| Formula | Symmetry | System | Theory | Remark | Result |
|---|---|---|---|---|---|
| Ge (Fd-3m) with C on 1.56% of the Ge sites (6.8×10²⁰ cm⁻³) | - | periodic array of neutral dopants, at the undoped r2SCAN lattice, no spin-orbit coupling, conduction band edge taken at L | TASK on r2SCAN geometries | the same calculation in HSE06 missed its lab check; other states lie between the host-like edges; the band edge that is followed isn't the host's outermost in this method | calculated E_g(doped) − E_g(undoped), taken between host-like band edges -0.085 eV |
| amorphous phase of In-Ga-Zn-O with 2:3:1 cation stoichiometry | - | O atom (bonded to 1 In, 2 Ga and 1 Zn at 1.85 to 2.15 Å), defect-free, melt-quenched sample 1 | r²SCAN | such values missed their lab check; a learned potential made the glass | NQCC C_Q for ¹⁷O 2.74 MHz; electric field gradient asymmetry parameter 0.61 |
| O-deficient site (V_O) with 2 F added, close to the a-Al2O3/a-InGaZnO4 interface | - | distance from interface 2 into the amorphous Al2O3: 5.1 Å | r²SCAN | one site in one model; includes a wider rearrangement of the stack; a lower structure may be missing; not checked against measurements | total detachment energy of 2 F to free atoms, Fermi level at the valence band edge of amorphous InGaZnO4 5.05 eV; binding energy against dissociation into 2 free F atoms (positive = bound), at E_F = E_V + E_g/2 of amorphous InGaZnO4 6.56 eV; total energy gain from adding 2 free F atoms, with the Fermi level at the bottom of the conduction band of amorphous InGaZnO4 8.07 eV |
| FeSi-type RuSi | P2_13 | interstitial Cu | DD-RSH-CAM | an unsure finite-size correction; a lower state may be missing; spin-orbit coupling matters here, and is left out; less sure for a partly filled d or f shell; this method missed its lab check | E(+1/0) - E_VBM 0.25 eV; E_CBM - E(+1/0) 0.21 eV |
| C vacancy near the interface of SiO2 on 4H-SiC(11-20) | - | 3.8 Å into the 4H-SiC from interface 2, at a site bonded to 4 Si, Fermi level at the VBM of 4H-SiC, against graphite | HSE06 | one site in one model; not checked against measurements | formation energy for a defect charge of +2 1.69 eV |
| vanadium–lead neutral-atom pair in isolation | - | lowest unrestricted SCF solution located | scalar-relativistic r2SCAN | - | S² expectation value at an internuclear distance of 0.3 Å 0.75; S² expectation value at an internuclear distance of 0.35 Å 0.75; S² expectation value at an internuclear distance of 0.4 Å 0.76; S² expectation value at an internuclear distance of 0.45 Å 0.76; S² expectation value at an internuclear distance of 0.5 Å 0.76; S² expectation value at an internuclear distance of 0.6 Å 0.76 |
| gas-phase reaction TaCl3(OH)2 → TaCl3(OH) + OH | - | - | PBE0-D3(BJ) | not checked against measurements | bond dissociation energy at 298 K (as an enthalpy) 425.6 kJ/mol; reaction entropy at a temperature of 298 K and a pressure of 1 bar 166 J/(mol K) |
| hexagonal La2O3 | P-3m1 | La vacancy, total spin moment of 0 μB in the -1 charge state and 1 μB in the -2 charge state, with a metastable structure in the -2 charge state | HSE06 + one-dimensional multiphonon theory | a lower electronic state was found; one charge is never the lowest (negative U); the carrier changes its orbital on the way; one vibration describes it poorly; the host also self-traps holes; other routes probably dominate; near or past the s-wave limit, so it only shows fast capture; such values missed their lab check badly, and real capture can be far faster | σ_p(T = 300 K) for direct multiphonon capture of a hole at a defect of charge -2 3.5e-15 cm²; σ_p(T = 150 K) for direct multiphonon capture of a hole at a defect of charge -2 2e-15 cm²; σ_p(T = 450 K) for direct multiphonon capture of a hole at a defect of charge -2 4.4e-15 cm²; C_p (300 K, direct multiphonon capture, defect charge q = -2 before capture) 2.7e-08 cm³/s; apparent activation energy E_σ for hole capture at charge -2, from the cross-section near 300 K 0.02 eV |
| CH3N(CH2)CH2CH(CH3)O* + O* -> CH3N(CH)CH2CH(CH3)O* + OH* on Ni (111) | - | - | harmonic transition-state theory on optB88-vdW//rev-vdW-DF2 | the same calculation in rev-vdW-DF2 missed its lab check on barriers | log10 of the forward rate constant in s⁻¹ at 200 °C, per site at unit coverages 0.6; log10 of the forward rate constant in s⁻¹ at 300 °C, per site at unit coverages 2.8; log10 of the forward rate constant in s⁻¹ at 400 °C, per site at unit coverages 4.4; log10 of the reverse reaction rate per site in s⁻¹ at unit coverages and 300 °C 3.2 |
| gold atom replacing selenium in a free-standing 2H-MoSe2 monolayer | - | - | r2SCAN+rVV10 | a lower bound, as the guest's own compounds aren't counted; not checked against measurements | neutral defect formation energy (Mo-rich, Au from fcc Au) 2.21 eV; neutral defect formation energy (Se-rich, Au from fcc Au) 3.23 eV |
| a regular Si-Si bond with added NH near the interface of SiO2 on Si(001) (model 3) | - | 1.6 Å into the Si from interface 1 | HSE06 | one site in one model; a lower structure may be missing; not checked against measurements | passivation reaction energy (negative if exothermic) exchanging atoms with N2 molecules and H2 molecules (Fermi level at mid-gap of Si) -1.21 eV; passivation reaction energy (negative if exothermic) from NH3, releasing H2 (Fermi level at mid-gap of Si) -0.10 eV |
| cubic In2O3 | - | Mg replacing In, In site with C2 symmetry, charge state +1, free-carrier scattering neglected, defect concentration 1 × 10²⁰ cm⁻³ | HSE06 (partly with r2SCAN force constants) + T-matrix and Boltzmann transport | the same calculation in r2SCAN missed its lab check on dopants that give free carriers | lattice thermal conductivity κ_L at 300 K in the mass-only approximation for defect scattering 12.3 W/mK |
| reaction in which peracetic acid oxidizes the Ge–Si bond of the SiGe model cluster Ge(GeH3)2(OH)–SiH3 in water | - | explicit solvation by 3 extra waters, 1 molar etchant, oxidation in more than one elementary step | PBE0-D3(BJ)/SMD//B3LYP-D4 | this method missed its lab check; the vibrations don't confirm a saddle | first transition-state free energy referenced to the reactants at infinite separation (silicon–oxygen bond formation, 25 °C) 71.4 kJ/mol |
| B impurity at the Σ9 (114)[1-10] symmetric tilt grain boundary in body-centered cubic Mo | - | area per solute atom of 0.84 nm² | PBEsol | the same calculation in r2SCAN missed its lab check | energy change on moving the solute from an interstitial site in bulk Mo to the most stable segregation site -3.46 eV |
| clean Si0.75Ge0.25(001)-2×1 | - | band of the symmetric stretch of H bonded to two Si (one mode per cell) at the reacting site after the step Si2H6(g) → Si2H5* + H* (at the two atoms of one dimer (bare Si and bare Si)), supercell cross-section 2.4 nm² | rev-vdW-DF2 | not checked against measurements; the product may have lower forms | IR intensity per cell with the field normal to the surface 14 km/mol |
| gas-phase reaction P(OtBu)3 → P(OH)(OtBu)2 + Me2C=CH2 | - | - | r2SCAN-D4//PBE0-D3(BJ) | not checked against measurements | reaction enthalpy at 298 K 58.5 kJ/mol |